Simulation summary

Q: What does LAK on r²SCAN geometries give for an O atom (bonded to 4 In; 2.60 Å from the defect) at an O vacancy with one H 2.8 Å away (charge -1; as H on metal; the missing O was bonded to 3 In; the metals nearest to the vacant site are In at 1.5 Å, In at 1.9 Å, In at 2.3 Å, In at 2.8 Å and In at 3.4 Å) in amorphous ternary oxide containing indium and zinc in a mole ratio of 5 to 1 (remark: such values missed their lab check; a learned potential made the glass; metals trap two of the electrons, and in HSE06 such forms are almost never as stable as charge +1)?
A: The quadrupole coupling C_Q of ¹⁷O is 2.25 MHz.

Q: What does DFT (r2SCAN) give for a Ga atom (bonded to 4 O; 3.87 Å from the defect) at interstitial H (charge +1; as a hydroxyl; nearest metals Zn at 2.3 Å, Ga at 2.3 Å, Zn at 2.8 Å, Ga at 2.9 Å and Ga at 3.0 Å) in amorphous In-Ga-Zn oxide (In:Ga:Zn = 1:3:2) (remark: not checked against measurements; a learned potential made the glass; includes a lasting rearrangement of the glass; without the cell's charged background, about 0.2 eV higher per unit of positive charge; with the core hole its sign may differ)?
A: The initial-state Ga 1s binding-energy shift (relative to its element's mean in the defect-free film) is 0.22 eV and the initial-state Ga 1s binding-energy shift (relative to the same atom without the defect) is 0.00 eV.

Q: What does LAK on r²SCAN geometries give for β-Ga2O3 (C2/m) with Ta on 4.17% of the Ga sites (1.6×10²¹ cm⁻³) (periodic array of neutral dopants, site beside 6 O, at the undoped r2SCAN lattice, site symmetry m, no spin-orbit coupling) (remark: not checked against measurements)?
A: The share of the conduction band edge on Ta is 21 % and the spin splitting of the conduction band edge (minority minus majority) is 0.141 eV.

Task: estimate the r²SCAN+rVV10//rev-vdW-DF2 result for the reaction cyclo[CH2CH2CH2CH2CH2CH2]* → cyclo[CH2CH2CH2CH2CH2CH]* + H* on Ir(100) (remark: not checked against measurements).
Answer: reaction energy (each species adsorbed separately) -0.49 eV